Calculated properties

Crystal	System	Functional	Remark	Lattice strain Δc/c₀ at zero stress [%]	Lattice strain ε<sub>⊥c</sub> for an unconstrained cell [%]	Lattice strain Δa/a<sub>0</sub> normalised by the number of dopant atoms per unit volume [Å3]	Theoretical ΔE<sub>g</sub> from dopant-induced strain only [eV]
4H-SiC (P63mc) with Te on 0.781% of the C sites (3.8×10²⁰ cm⁻³)	periodic array of neutral dopants, site beside 4 Si (hexagonal), at the undoped r2SCAN lattice, site symmetry m	r²SCAN	not checked against measurements; another form is close in energy, and other methods may prefer it	0.276	0.274	7.26	0.000